DFT results

formula & space group & case & expt. & functional & result \\
\hline
α-moly disilicide(110) slab & - & 13.5 Å slab & MoSi2 (I4/mmm): work function = 4.73 eV & DFT-PBEsol & WF 4.2 eV \\
CoNiCuSn & P21/m & (010) surface, 6.4 Å film & - & DFT-PBE & surface formation energy 1.1 J/m2 \\